Cu2AgMg, slab model of the (100) surface, ~10 Å thick ({110} of the parent tetragonal lattice), outermost Ag replaced by In
functional: DFT (PBEsol)
work function: 3.97 eV